First-principles data

Formula; Space group; System; Functional; Result
ZrTaCoSi2; I-4m2; (100) surface, 7.5 Å film; HSE12s; "density of states within about 0.2 eV of the Fermi energy 0.368 states/eV per atom; spin polarisation of the electronic states near the Fermi level 21.79 %; largest local spin magnetic moment μ_spin 1.999 μB"
rhombohedral CrKSeTe; R3m, #160; -; LDA; largest local spin magnetic moment μ_spin 3.502 μB